InAg₂ [Pnma] / r2SCAN+SOC / density of states within about 0.4 eV of the Fermi level: 0.276 states/eV per atom
SnY₂Te₄ [C2/m], (001) surface, d_slab = 13.5 Å / r2SCAN+D3(BJ)-ATM (remark: doubtful: it includes the strain energy of another functional's geometry) / surface energy: 0.97 J/m²
Ga₃Co₂Mn [P4/mmm] / r2SCAN / transverse speed of sound in a polycrystal: 2.828 km/s / elastic Debye temperature: 407.1 K
AlZnSbTe [R3m], (112̄0) surface, d_slab = 4.3 Å / HSE12 / electron affinity: 3.12 eV
Pd₅Pt [C2/m] / PBEsol / elastic Debye temperature: 284.8 K
Al₂PSb [Pmc2₁], (110) surface, d_slab = 10.6 Å / HSE06 / calculated band gap: 1.99 eV
InTl₂YBr₆ [R3], point defect Cd_Tl (site 2 of 2), 1 in every 6 substituted / PBEsol / lattice constant a: 7.926 Å / lattice constant c: 19.98 Å / mean distance from the doped site to its 6 nearest neighbours: 3.076 Å / change in volume per atom: -2.011 %
VMg₅O₆ [C2/m] / MACE-MPA-0 (machine-learned potential) / lowest optical phonon at the zone centre (negative if imaginary): 216.3 cm⁻¹
BaGeAs [P-6m2], (11-20) surface, 9.2 Å film / r2SCAN+SOC / density of states within about 0.2 eV of the Fermi level: 0.369 states/eV per atom
Ga₃PdPt₂Mg₃ [P31m], point defect V_Pt[0], simulation box of 27 atoms / PBEsol / density of states within about 0.4 eV of the Fermi level: 0.340 states/eV per atom
Ti3AgS6 [R-3], (11-20) surface, 5.8 Å film / PBEsol / surface energy: 0.64 J/m²
AgBS₂ [C2/c], (001) surface, d_slab = 6.9 Å / HSEsol / calculated smallest direct gap: 3.169 eV
PdBa₄SeI₂ [P2/m], point defect V_Pd[0], simulation box of 32 atoms / PBEsol / density of states within about 0.4 eV of the Fermi level: 0.736 states/eV per atom
Al₄RuMo [Cmmm], (010) surface, d_slab = 12.7 Å / LDA (VWN) / calculated band gap: 0.00 eV
Ga₃AlAu₂Cu₂Zr₄ [Cmm2] / MACE-MPA-0 (machine-learned potential) / formation energy: -0.39 eV per atom
Ni₂Co₂Ru₃ [R3̄m], (101̄1) surface, d_slab = 8.9 Å / r2SCAN / work function: 4.65 eV